Simulation summary

PBEsol ΔSCF on r2SCAN+rVV10 geometries run on clean anatase-TiO₂(101) slab, C atom (bonded to 2 H and 2 C) of intact adsorbed EtCOOH, 0.86 nm⁻² coverage (remark: not checked against measurements) finished: core-level C 1s binding-energy shift (relative to C bonded to 2 H and 2 C in gaseous EtCOOH) = -0.39 eV
r2SCAN ΔSCF on r2SCAN+rVV10 geometries run on hydroxylated alpha-phase Al₂O₃ (0001) with 15.3 × 10¹⁴ bridging OH groups per cm², C atom (in a molecule with no bond to the surface; bonded to 2 H, O and C) of intact adsorbed BuOH, 0.73 nm⁻² coverage (remark: not checked against measurements) finished: core-level C 1s binding-energy shift (relative to C bonded to 2 H, O and C in gaseous BuOH) = -1.05 eV, initial-state part of the C 1s shift (relative to C bonded to 2 H, O and C in gaseous BuOH) = -0.17 eV, final-state (screening) part of the C 1s shift (relative to C bonded to 2 H, O and C in gaseous BuOH) = -0.88 eV
r2SCAN ΔSCF on r2SCAN+rVV10 geometries run on α-cristobalite SiO₂(101) surface with 4.9 single silanol groups per nm², C atom (in a molecule with no bond to the surface; bonded to H, 2 C and Zr; one of 5 alike) of intact adsorbed ZrCp(NMe2)3, 0.61 nm⁻² coverage (remark: not checked against measurements; at best metastable, as a reacted form is lower) finished: C 1s ΔBE relative to C bonded to H, 2 C and Zr in gaseous CpZr(NMe2)3 = 0.43 eV, initial-state part of the C 1s shift (relative to C bonded to H, 2 C and Zr in gaseous ZrCp(NMe2)3) = 1.00 eV, final-state (screening) part of the C 1s shift (relative to C bonded to H, 2 C and Zr in gaseous ZrCp(NMe2)3) = -0.57 eV
r2SCAN ΔSCF on r2SCAN+rVV10 geometries run on bare monoclinic HfO2(-111), C atom (in C9H24HfN3; bonded to 3 H and N; C-N 1.48 Å; one of 2 alike) of the adsorbed product of the step Hf(NEtMe)4 → Hf(NEtMe)3* + NEtMe*, coverage 0.76 per nm² (remark: not checked against measurements; the product may have lower forms) finished: core-level shift of C 1s, referenced to C bonded to 3 H and N in isolated Hf(NEtMe)4, mean of 4 such atoms = -0.05 eV, initial-state contribution to the C 1s core-level binding-energy shift relative to C bonded to 3 H and N in gaseous Hf(NEtMe)4, averaged over 4 such atoms = 1.03 eV, screening contribution to the C 1s CLS relative to gas-phase TEMAHf (C bonded to 3 H and N, averaged over 4 such atoms) = -1.08 eV